DFT results

Formula, Space group, Method, Conduction-band effective mass [mₑ]
rhombohedral CrSiTe3, R-3, rev-vdW-DF2, 1.02